Computed values

When a neutral Cs-on-K antisite in CsKCd2P2 [P-3m1] (24-atom cell, from the pure elements) is calculated with PBEsol, the defect formation enthalpy ΔH$_f$ is 0.24 eV.